crystal, space group, system, theory, DOS near E_F (about ±0.4 eV) [states/eV per atom]
ordered WGe0.5Si1.5, Amm2, "bismuth substitutional on germanium, 25% Bi doping", rev-vdW-DF2, 0.197